Computed values

reaction [Mn(C3H4N2)(H2O)5]²⁺ + C3H4N2 ⇌ [Mn(C3H4N2)2(H2O)5]²⁺ in aqueous solution, ligand, in any protonation state: pyrazole
functional: ωB97M-V/C-PCM//B3LYP-D4 with no outer waters
remark: the same calculation in ωB97M-V/SMD missed its lab check
log K for binding at 25 °C: -2.4

ligand substitution in water ([Ce(C3H2O4)(H2O)8]⁺ + C3H2O4²⁻ ⇄ [Ce(C3H2O4)2(H2O)4]⁻ + 4 H2O), ligand, in any protonation state: malonate
functional: PBE0-D3(BJ)/SMD//B3LYP-D4 with 12 explicit outer waters
remark: the same calculation in ωB97M-V/SMD missed its lab check; the method's mean absolute error on like measurements is 3.3 log units
log K for binding at 25 °C: 7.7

ligand-exchange equilibrium [Cu(H2O)6]²⁺ + C6H18N4 ⇌ [Cu(C6H18N4)(H2O)]²⁺ + 5 H2O in water, ligand, in any protonation state: triethylenetetramine
functional: PBE0-D3(BJ)/SMD//B3LYP-D4 with no outer waters
remark: the same calculation in ωB97M-V/SMD missed its lab check; the method's mean absolute error on like measurements is 10.0 log units
log K for binding at 25 °C: 40.3

the aqueous equilibrium [Ti(H2O)6]³⁺ + C2H4NO2⁻ ⇌ [Ti(C2H5NO2)(OH)(H2O)4]²⁺ + H2O, ligand, in any protonation state: glycinate
functional: PBE0-D3(BJ)/SMD//B3LYP-D4 with no outer waters
remark: the same calculation in ωB97M-V/SMD missed its lab check; the method's mean absolute error on like measurements is 10.0 log units
log K for binding at 25 °C: 23.2

the aqueous equilibrium [Ce(C2H4O2)(OH)(H2O)7]³⁺ + C2H3O2⁻ ⇌ [Ce(C2H3O2)2(H2O)6]²⁺ + 2 H2O, ligand, in any protonation state: acetate
functional: ωB97M-V/C-PCM//B3LYP-D4 with no outer waters
remark: the same calculation in ωB97M-V/SMD missed its lab check
log K for binding at 25 °C: 23.6

anation of [Ce(H2O)8]³⁺ by C3H6NO2⁻ in aqueous medium to yield [Ce(C3H6NO2)(H2O)7]²⁺ and H2O, ligand, in any protonation state: L-alaninate
functional: PBE0-D3(BJ)/SMD//B3LYP-D4 with 12 explicit outer waters
remark: the same calculation in ωB97M-V/SMD missed its lab check; the method's mean absolute error on like measurements is 3.3 log units
log K for binding at 25 °C: 1.8

aqueous equilibrium [Cu(CN)2(H2O)2]⁻ + CN⁻ ⇌ [Cu(CN)3]²⁻ + 2 H2O, ligand, in any protonation state: cyanide
functional: PBE0-D3(BJ)/SMD//B3LYP-D4 with 12 explicit outer waters
remark: the same calculation in ωB97M-V/SMD missed its lab check; the method's mean absolute error on like measurements is 3.3 log units
log K for binding at 25 °C: 5.4

substitution equilibrium [Cr(H2O)6]³⁺ + I⁻ ⇄ [CrI(H2O)5]²⁺ + H2O in aqueous medium
functional: LC-ωPBE-D3(BJ)/SMD//B3LYP-D4 with no outer waters
remark: the same calculation in ωB97M-V/SMD missed its lab check; the method's mean absolute error on like measurements is 10.4 log units
log K for binding at 25 °C: 4.7

aqueous complexation equilibrium Ag(C3H4N2)(H2O)2⁺ + C3H4N2 = Ag(C3H4N2)2⁺ + 2 H2O, ligand, in any protonation state: imidazole
functional: LC-ωPBE-D3(BJ)/SMD//B3LYP-D4 with no outer waters
remark: the same calculation in ωB97M-V/SMD missed its lab check; the method's mean absolute error on like measurements is 10.4 log units
log K for binding at 25 °C: 8.2

aqueous complexation reaction [Ce(H2O)8]³⁺ + C5HF6O2⁻ = [Ce(C5HF6O2)(H2O)6]²⁺ + 2 H2O, ligand, in any protonation state: hexafluoroacetylacetonate
functional: ωB97M-V/SMD//B3LYP-D4 with 12 explicit outer waters
remark: this method missed its lab check; the method's mean absolute error on like measurements is 2.5 log units
log K for binding at 25 °C: 6.5
Δ_rG° at 25 °C: -37.3 kJ/mol

solution-phase equilibrium H2PO4⁻ + [Ce(H2PO4)(H2O)7]²⁺ ⇌ [Ce(H2PO4)2(H2O)6]⁺ + H2O (solvent: water), ligand, in any protonation state: phosphate
functional: r²SCAN-D4/SMD//B3LYP-D4 with no outer waters
remark: the same calculation in ωB97M-V/SMD missed its lab check; the method's mean absolute error on like measurements is 10.1 log units; Ce's f orbital was held fixed, which can move it by several kJ/mol
log K for binding at 25 °C: 9.9

formation of [Bi(C3H4N2)2(H2O)6]³⁺ from [Bi(C3H4N2)(H2O)7]³⁺ and C3H4N2 in water with loss of H2O, ligand, in any protonation state: pyrazole
functional: ωB97M-V/C-PCM//B3LYP-D4 with no outer waters
remark: the same calculation in ωB97M-V/SMD missed its lab check
log K for binding at 25 °C: 1.6